Calculated properties

amorphous La2Hf2O7 with one added Ir atom, 0 charge state, average over supercells | r²SCAN (remark: not checked against measurements; a learned potential made the glass) | barrier to diffuse 10 Å from its lowest-energy site 2.15 eV
Si(001)-(2×1):H surface (termination intact outside the sites involved), band of the antisymmetric deformation of SiH3 bonded to Ge (mixed with the antisymmetric deformation of SiH3 bonded to Si; 2 modes per cell) at the reacting site after the step Si2H6(g) → SiH3* + SiH3* (at neighbouring atoms of two dimers in one row (bare Si and bare Ge)), in-plane cell area of 2.4 nm² | r2SCAN+rVV10 (remark: not checked against measurements; the product may have lower forms) | IR band intensity per simulation cell (electric field along the surface normal) 1.0 km/mol
the aqueous cleavage of the Si-Si bond of SiH2(SiH3)-SiH3 (a cluster model of silicon) by HF2⁻, 4 further explicit waters, etchant at 1 mol/L, associative path | DLPNO-CCSD(T)/CBS//B3LYP-D4 plus ωB97M-V/SMD solvation (remark: this method missed its lab check; the change with temperature is unreliable) | lg(k/s⁻¹) per bond from Eyring theory at 80 °C and c(etchant) = 1 mol/L -6.3
(101)-oriented alpha-cristobalite SiO2 with a silanol number of 4.9 OH/nm2 (all single silanols), reaction O-SiH3* + AcOH → O-SiH2(OAc)* + H2 (co-reactant's ligand exchange; following O-H* + SiH3(NiPr2) → O-SiH3* + HNiPr2; the grafted Si is bonded to one O of the surface), in-plane supercell area of 1.63 nm² | HSE06-D3(BJ)//r2SCAN+rVV10 with a CCSD(T) cluster correction (remark: r2SCAN+rVV10 missed its lab check on barriers) | activation energy from the adsorbed state 1.36 eV | saddle-point energy relative to the reactant asymptote 0.51 eV | reverse energy barrier from the product state before desorption 1.70 eV
C1 W1 in P-6m2, no. 187, molybdenum atoms randomly occupying tungsten lattice sites, concentration 6% on the tungsten sublattice, 2.9 per 100 sites overall | PBEsol | density ρ 15.4 g/cc | (V − V_perfect)/V_perfect at equal number of lattice sites (uncertainty ≥ 0.5 pp) -0.1 %
abstraction reaction Al(CH3)2Cl + O → Al(CH2)(CH3)Cl + OH in the gas phase | transition-state theory with Eckart tunneling on ωB97M-V//ωB97X-D3(BJ) (remark: in ωB97M-V at 300 °C it's limited by collisions, so only an upper bound; overstated, as the saddle lies below the reactants; the pair may be trapped as a complex) | decadic logarithm of the reaction rate constant in cm³ per molecule per second at 100 °C in the high-pressure limit -9.2 | decadic logarithm of the reaction rate constant in cm³ per molecule per second at 200 °C in the high-pressure limit -9.2 | decadic logarithm of the reaction rate constant in cm³ per molecule per second at 300 °C in the high-pressure limit -9.1 | decadic logarithm of the reaction rate constant in cm³ per molecule per second at 400 °C in the high-pressure limit -9.1
cassiterite (SnO2), pair made of a nitrogen dopant on an oxygen site and a gallium dopant on a tin site, charge -1, spin 1/2, about C2v symmetry, nucleus: Sn with 5 O at 2.07 to 2.09 Å and 1 N at 2.11 Å, 2.11 Å from the atom with the most spin, mean of 2 alike | PBEsol on HSE06 geometries (remark: the isotropic part lacks core polarization) | isotropic ¹¹⁹Sn hyperfine coupling constant A_iso 447 MHz | ¹¹⁹Sn dipolar hyperfine coupling T (A∥ = a_iso + 2T) 8.76 MHz
reactant complex of the gas-phase silylation Ni(dmap)2 + SiH2Cl2 → Ni(SiHCl2)(dmap) + Hdmap, singlet; Hdmap: 1-dimethylamino-2-propanol, dmap: 1-dimethylamino-2-propoxide | r2SCAN-D4//ωB97X-D3(BJ) (remark: not checked against measurements; spin-contaminated) | ΔH(298 K) relative to separated reactants -34.1 kJ/mol
amorphous 2:3:1 indium-gallium-zinc oxide, O atom (bonded to 2 In and 1 Ga; 2.66 Å from the defect) at an O vacancy holding one H (charge -1; as H on metal; the missing O was bonded to 2 In and 2 Ga; nearest metals Ga at 1.8 Å, In at 2.4 Å, Ga at 2.5 Å, In at 3.1 Å and In at 3.3 Å) | HSE06 on r2SCAN geometries (remark: such values missed their lab check; a learned potential made the glass; it may ionize in a larger cell; metals trap two of the electrons, and in HSE06 such forms are almost never as stable as charge +1) | electric quadrupole coupling constant C_Q of the O-17 nucleus 6.21 MHz
diffusion of the pair of substitutional Al and a vacancy on Si sites along the (114)[1-10] symmetric tilt grain boundary in C11b MoSi2 | PBEsol (remark: not checked against measurements) | segregation energy referenced to the identical defect in bulk MoSi2 (negative values favor segregation) -2.59 eV
Sc adatom on free-standing 1L 1H-WS2 with one top-face S atom exchanged for O | HSE06+rVV10 on r2SCAN+rVV10 geometries (remark: not checked against measurements) | through-layer migration barrier for an atom landing on the upper face, relative to its landing site 4.14 eV | out-of-plane diffusion barrier across the sheet from the bottom side, from the landing site 2.62 eV
cubic Y2O3 in Ia-3, no. 206, pair made of a zirconium dopant on an yttrium site and a fluorine dopant on an oxygen site, ground-state structure at each charge state q | DD-r2SCAN (remark: the supercell may bias an open shell's anisotropy; not checked against measurements) | algebraically smallest eigenvalue of Pij, the elastic dipole tensor, in the +1 charge state with EF at the valence-band edge (positive if the crystal expands) -5.3 eV | middle principal elastic dipole moment at charge +1, Fermi level at VBM (sign convention: positive expands the crystal) -1.9 eV | highest elastic dipole principal value for the defect with charge +1, Fermi level at the top of the valence band (expansion positive) -0.2 eV
B diffusion along the coincidence interface of W(001) with TiN(001), matched at 8:9 surface cells, rotated by 45°, TiN strained by -0.2% and -0.2% | r²SCAN (remark: this method missed its lab check; an idealized interface) | ΔE for moving the solute from its most stable bulk W site to the segregation site (negative = downhill) -4.18 eV
reaction SiH3N(CH3)2* → N(CH3)2* + SiH3* on Si-terminated CoSi2(111) precovered with 2.7 Me-amd per nm², 1.49 nm² cell, Me-amd: N,N'-dimethylacetamidinate | optB88-vdW//rev-vdW-DF2 (remark: the same calculation in rev-vdW-DF2 missed its lab check on clean surfaces' barriers; an adsorbed state may be short-lived; the layer has a lower arrangement that the search missed; the layer rearranges into a higher form than its reference, and a lower one may exist; only an estimate, as no saddle converged) | barrier height from the adsorbed reactant to the transition state 1.22 eV
non-crystalline SiOₓ of composition x = 1.75 (Si40O70 cell), reaction Si-Si + HBr → Si-Br + H-Si of one molecule with one Si-Si bond, at one 2.35 Å bond picked as typical, with the attacked Si bonded to 3 O and 1 Si, and the leaving Si to 3 O and 1 Si at angles of 106°, 109° and 117° to the bond, before the molecule comes | r2SCAN+rVV10 (remark: the glass is a bond-switching model) | QTAIM charge of the attacked Si center 2.56 e | net atomic charge of the leaving Si from Bader analysis 2.49 e
α-Al2O3, pair made of a zirconium dopant on an aluminum site and a calcium dopant on an aluminum site, charge +1, spin 1/2, about C1 symmetry, nucleus: Ca with 6 O at 2.06 to 2.40 Å, part of the defect, 4.08 Å from the atom with the most spin | r2SCAN on HSE06 geometries | calcium-43 NQCC -5.80 MHz | spin density integrated over the atom's Voronoi cell 0.016 electrons